Computed values

Within TPSS, 6H-SiC [P63mc] (remark: doubtful: it includes the strain energy of another functional's geometry) is found to have an E − E_ZB of -0.52 meV atom⁻¹. Within PET-OMAD-S (machine-learned potential), BN [Fm-3m] is found to have an E − E_ZB of 1684 meV atom⁻¹. Within WC, ZnSe [P63/mmc] (remark: doubtful: it includes the strain energy of another functional's geometry) is found to have an E − E_ZB of 272.9 meV atom⁻¹. Within PET-OMAD-S (machine-learned potential), NaCl-type HgS is found to have an E − E_ZB of 113.2 meV atom⁻¹. Within r2SCAN, wurtzite BP is found to have an E − E_ZB of 13.86 meV atom⁻¹.